First-principles data

Cd2Mg6S5Se3 (space group P3m1) was studied in DFT (LDA) (remark: doubtful: it includes the strain energy of another functional's geometry), where its formation energy equals -1.21 eV per atom.